- bare W(110), bis(tert-butylimido)bis(dimethylamido)molybdenum adsorbed on a full inhibitor layer of 3-hexyne (bound by hexyne → C6H9* + ½ H2; 3.4 per nm²), 1.48 nm² cell: transition-state theory on r²SCAN+rVV10 (remark: not checked against measurements; with estimated vibrations) Arrhenius desorption activation energy of the intact molecule at 250 °C 0.74 eV, log10 of the prefactor of molecular desorption in s⁻¹ at 250 °C 19.7, log10(k_des/s⁻¹) for molecular desorption at 150 °C 10.9, log10(k_des/s⁻¹) for molecular desorption at 250 °C 12.6
- SiOCH, modeled as methylated amorphous SiO₂ with 2.8 Si-CH₃ and 1.4 OH per nm², H2 adsorbed on a full inhibitor layer of methanesulfonic acid (bound by MeSO3H + OH* → CH3SO3* + H2O; 0.7 per nm²), surface cell area 1.45 nm²: transition-state theory on ωB97M-V//r²SCAN+rVV10 (remark: r2SCAN+rVV10 missed its lab check on layers' densities and losses; one patch of a glass that a learned potential made; the slab may have a lower form) Arrhenius desorption activation energy of the intact molecule at 250 °C 0.00 eV, log10(k_des/s⁻¹) for molecular desorption at 150 °C 11.9, log10(k_des/s⁻¹) for molecular desorption at 250 °C 12.0, log10(k_des/s⁻¹) for molecular desorption at 350 °C 11.9, log10(k_des/s⁻¹) for molecular desorption at 450 °C 11.9
- clean ruthenium (0001) surface, bis(ethylcyclopentadienyl)ruthenium adsorbed on a full inhibitor layer of 3-hexyne (bound by hexyne → C6H9* + ½ H2; 3.2 per nm²), surface cell area 1.57 nm²: transition-state theory on rev-vdW-DF2//r²SCAN+rVV10 (remark: not checked against measurements; with estimated vibrations) Arrhenius desorption activation energy of the intact molecule at 250 °C 0.55 eV, log10(k_des/s⁻¹) for molecular desorption at 150 °C 11.7, log10(k_des/s⁻¹) for molecular desorption at 250 °C 12.9
- bare Cu(111), H2O adsorbed on a full inhibitor layer of 2,2,6,6-tetramethyl-3,5-heptanedione (enol) (bound by Hthd → C11H19O2* + ½ H2; 1.3 per nm²), 1.48 nm² cell: transition-state theory on rev-vdW-DF2//r²SCAN+rVV10 (remark: r2SCAN+rVV10 missed its lab check on layers' densities and losses; includes a rearrangement of the surface) Arrhenius desorption activation energy of the intact molecule at 250 °C 0.59 eV, log10(k_des/s⁻¹) for molecular desorption at 150 °C 9.2, log10(k_des/s⁻¹) for molecular desorption at 250 °C 10.6, log10(k_des/s⁻¹) for molecular desorption at 350 °C 11.5, log10(k_des/s⁻¹) for molecular desorption at 450 °C 12.1
- a-Al₂O₃ with an OH site density of 7.2 sites/nm², MoO2Cl2 adsorbed on a full inhibitor layer of phenol (bound by phenol + OH* → C6H5O* + H2O; 3.6 per nm²), surface cell area 1.11 nm²: transition-state theory on optB88-vdW//r²SCAN+rVV10 (remark: not checked against measurements; one patch of a glass that a learned potential made; the slab has a lower form; with estimated vibrations) Arrhenius desorption activation energy of the intact molecule at 400 °C 0.54 eV, log10(k_des/s⁻¹) for molecular desorption at 250 °C 11.2, log10(k_des/s⁻¹) for molecular desorption at 400 °C 12.4, log10(k_des/s⁻¹) for molecular desorption at 550 °C 13.1
- NH₂/NH-terminated amorphous Si₃N₄ (4.3 NH₂/nm², 4.3 NH/nm²), pivalic acid adsorbed, surface cell area 1.16 nm²: transition-state theory on optB88-vdW//r²SCAN+rVV10 (remark: not checked against measurements; one patch of a glass that a learned potential made; the slab has a lower form) Arrhenius desorption activation energy of the intact molecule at 250 °C 1.07 eV, log10(k_des/s⁻¹) for molecular desorption at 150 °C 5.1, log10(k_des/s⁻¹) for molecular desorption at 250 °C 7.5, log10(k_des/s⁻¹) for molecular desorption at 350 °C 9.2, log10(k_des/s⁻¹) for molecular desorption at 450 °C 10.4
- bare TiN(100) surface, WF6 adsorbed on a full inhibitor layer of acetylacetone (enol) (bound by Hacac → C5H7O2* + ½ H2; 3.4 per nm²), surface cell area 1.78 nm²: transition-state theory on rev-vdW-DF2//r²SCAN+rVV10 (remark: not checked against measurements; each molecule is taken to wait as the bound ion; its electronic state is in doubt; the adsorbed precursor is ionized, so this holds only at about one per cell; with estimated vibrations) Arrhenius desorption activation energy of the intact molecule at 400 °C 0.88 eV, log10(k_des/s⁻¹) for molecular desorption at 250 °C 6.9, log10(k_des/s⁻¹) for molecular desorption at 400 °C 8.9, log10(k_des/s⁻¹) for molecular desorption at 550 °C 10.0
- amorphous HfO2 with 6.7 OH per nm², H2O adsorbed on a full inhibitor layer of 3-hexyne (bound by hexyne + H* → C6H11*; 2.5 per nm²), 1.19 nm² cell: transition-state theory on rev-vdW-DF2//r²SCAN+rVV10 (remark: r2SCAN+rVV10 missed its lab check on layers' densities and losses; one patch of a glass that a learned potential made) Arrhenius desorption activation energy of the intact molecule at 250 °C 0.80 eV, log10(k_des/s⁻¹) for molecular desorption at 150 °C 7.0, log10(k_des/s⁻¹) for molecular desorption at 250 °C 8.9, log10(k_des/s⁻¹) for molecular desorption at 350 °C 10.1, log10(k_des/s⁻¹) for molecular desorption at 450 °C 10.9
- bare Mo(110), MoO2Br2 adsorbed on a full inhibitor layer of bis(dimethylamino)dimethylsilane (bound by SiMe2(NMe2)2 → SiC6H17N2* + ½ H2; 2.0 per nm²), less one molecule per cell,, 1.54 nm² cell: transition-state theory on r²SCAN+rVV10 (remark: not checked against measurements; with estimated vibrations) Arrhenius desorption activation energy of the intact molecule at 400 °C 5.85 eV, log10 of the prefactor of molecular desorption in s⁻¹ at 400 °C 18.2, log10(k_des/s⁻¹) for molecular desorption at 250 °C -38.2, log10(k_des/s⁻¹) for molecular desorption at 400 °C -25.6, log10(k_des/s⁻¹) for molecular desorption at 550 °C -17.6
- amorphous TiO2 with 4.1 OH per nm², MoCl5 adsorbed on a full inhibitor layer of aniline (bound by aniline + OH* → C6H6N* + H2O; 2.7 per nm²), 1.46 nm² cell: transition-state theory on optB88-vdW//r²SCAN+rVV10 (remark: not checked against measurements; its electronic state is in doubt; one patch of a glass that a learned potential made; with estimated vibrations) Arrhenius desorption activation energy of the intact molecule at 400 °C 1.46 eV, log10(k_des/s⁻¹) for molecular desorption at 250 °C 4.5, log10(k_des/s⁻¹) for molecular desorption at 400 °C 7.6, log10(k_des/s⁻¹) for molecular desorption at 550 °C 9.6